Simulation summary

[hybrid DFT (HSE06)] CaNi₂In₂ (I4/mmm), (100) surface, 4.3 Å thin film: calculated E_g = 0.00 eV
[evGW0@PBEsol] KSbSSe (Cm): calculated E_g = 1.51 eV
[DFT (PBEsol)] SrAuAs (P6₃/mmc), (112̄0) surface, 4.5 Å thin film: calculated E_g = 0.69 eV
[BLYP] IrCo2Cu2Al5 (C2/m), (010) surface, 6.0 Å film: calculated E_g = 0.00 eV
[vdW-DF-cx] NbNiSi (Pnma), (001) surface, 14.0 Å thin film: calculated E_g = 0.00 eV
[DFT (r2SCAN)] ScPdGa, (001) film, about 8 Å thick: calculated E_g = 0.00 eV
[DFT (LDA)] Ti₄AuIn₃ (P4/mmm), (110) surface, 4.2 Å thin film: calculated E_g = 0.00 eV
[hybrid DFT (HSE06)] Pt₄Pd₅Zn₄, (110)-cut slab, thickness: approx. 14 Å, indexing: ordered cell, substitution: Ni for outermost Pt: calculated E_g = 0.00 eV